Computed values

tetragonal SrTiO₃, substitutional Tc on the Ti site (Tc_Ti), charge 0, spin 3/2, about C1 symmetry, nucleus: O with 1 Ti at 1.92 Å, 1 Tc at 1.99 Å and 3 Sr at 2.71 to 2.78 Å, 1.99 Å from the atom with the most spin, mean of 2 alike / r²SCAN on HSE06 geometries (remark: some of the distortion may be the host's own) / ¹⁷O CQ: -2.46 MHz / spin-up minus spin-down electron count in the atom's Voronoi cell: 0.087 electrons
HfZrO₄ (Pc), substitutional La on the Zr site next to substitutional Ta on the Hf site (La_Zr–Ta_Hf), polar orthorhombic phase, Hf and Zr in alternate (001) planes, charge -1, spin 1/2, about C1 symmetry, nucleus: O with 1 Hf at 2.07 Å, 2 Zr at 2.19 to 2.20 Å and 1 Ta at 2.30 Å, 2.3 Å from the atom with the most spin / HSE06 (remark: the sign means little, as η is near 1) / ¹⁷O CQ: 0.97 MHz / ηQ: 0.96
hafnon (HfSiO₄), substitutional N on the O site next to a Si-on-Hf antisite (N_O–Si_Hf), charge 0, spin 1/2, about Cs symmetry, nucleus: O with 1 Si at 1.63 Å and 2 Hf at 2.12 to 2.28 Å, 2.92 Å from the atom with the most spin, mean of 2 alike / r²SCAN on HSE06 geometries / ¹⁷O CQ: -2.93 MHz / spin-up minus spin-down electron count in the atom's Voronoi cell: 0.011 electrons
zircon (ZrSiO₄), substitutional P on the Si site (P_Si), charge 0, spin 1/2, about Cs symmetry, nucleus: O with 1 Si at 1.61 Å and 2 Zr at 2.19 to 2.21 Å, 2.21 Å from the atom with the most spin, mean of 2 alike / PBEsol on HSE06 geometries (remark: this charge is never the stable one; not a gapped ground state in this method; the sign means little, as η is near 1) / ¹⁷O CQ: -2.42 MHz
beta-Ga₂O₃ (C2/m), substitutional Be on the Ga site next to substitutional In on the Ga site (Be_Ga–In_Ga), charge 0, spin 1/2, on the Ga site with 4 O at a mean 1.84 Å and the Ga site with 6 O at a mean 2.00 Å, about C1 symmetry, nucleus: O with 3 Ga at 1.85 to 1.94 Å, 2.77 Å from the atom with the most spin / r²SCAN on HSE06 geometries / ¹⁷O CQ: 6.71 MHz / spin-up minus spin-down electron count in the atom's Voronoi cell: 0.022 electrons
α-Al₂O₃, substitutional Cd on the Al site (Cd_Al), charge 0, spin 1/2, about C1 symmetry, nucleus: O with 3 Al at 1.87 to 2.01 Å and 1 Cd at 2.18 Å, with the most spin / r²SCAN on HSE06 geometries / ¹⁷O CQ: -3.81 MHz / spin-up minus spin-down electron count in the atom's Voronoi cell: 0.254 electrons
monoclinic HfO₂, substitutional Sn on the Hf site next to substitutional Sn on the Hf site (Sn_Hf–Sn_Hf), charge -1, spin 1/2, about C1 symmetry, nucleus: O with 2 Sn at 2.05 to 2.43 Å and 2 Hf at 2.16 to 2.22 Å, 2.43 Å from the atom with the most spin / r²SCAN on HSE06 geometries (remark: this charge is never the stable one) / ¹⁷O CQ: -3.40 MHz / spin-up minus spin-down electron count in the atom's Voronoi cell: 0.052 electrons
alpha-quartz SiO₂, substitutional Hf on the Si site next to substitutional P on the Si site (Hf_Si–P_Si), charge 0, spin 1/2, about C1 symmetry, nucleus: O with 1 P at 1.60 Å and 1 Si at 1.64 Å, 1.6 Å from the atom with the most spin / r²SCAN on HSE06 geometries (remark: this charge is never the stable one) / ¹⁷O CQ: -7.25 MHz / spin-up minus spin-down electron count in the atom's Voronoi cell: 0.035 electrons
monoclinic ZrO₂ (P2₁/c), substitutional Al on the Zr site next to substitutional Al on the Zr site (Al_Zr–Al_Zr), charge -1, spin 1/2, about C1 symmetry, nucleus: O with 1 Al at 1.96 Å and 2 Zr at 2.02 to 2.04 Å, 2.54 Å from the atom with the most spin / r²SCAN on HSE06 geometries (remark: this charge is never the stable one) / ¹⁷O CQ: -0.60 MHz / spin-up minus spin-down electron count in the atom's Voronoi cell: 0.039 electrons
MgO, substitutional Hf on the Mg site (Hf_Mg), charge 0, spin 1, about C2h symmetry, nucleus: O with 6 Mg at 2.10 to 2.11 Å, 3.64 Å from the atom with the most spin, mean of 4 alike / r²SCAN on HSE06 geometries / ¹⁷O CQ: 0.19 MHz / spin-up minus spin-down electron count in the atom's Voronoi cell: 0.010 electrons
bixbyite In2O3 (Ia-3), Mo on In's site next to a vacancy of In, charge +1, spin 1/2, on the In site with 6 O at a mean 2.18 Å and the In site with 6 O at a mean 2.19 Å, about C1 symmetry, nucleus: O with 4 In at 2.16 to 2.22 Å, 2.66 Å from the atom with the most spin / r²SCAN on HSE06 geometries (remark: this charge is never the stable one; the sign means little, as η is near 1) / ¹⁷O CQ: -1.53 MHz
A-type La₂O₃, substitutional Hf on the La site next to substitutional Sr on the La site (Hf_La–Sr_La), charge +1, spin 1/2, about C1 symmetry, nucleus: O with 1 Hf at 2.01 Å and 3 La at 2.52 to 2.81 Å, part of the defect, 2.42 Å from the atom with the most spin / r²SCAN on HSE06 geometries (remark: a lower, rearranged state exists) / ¹⁷O CQ: -3.90 MHz / spin-up minus spin-down electron count in the atom's Voronoi cell: 0.245 electrons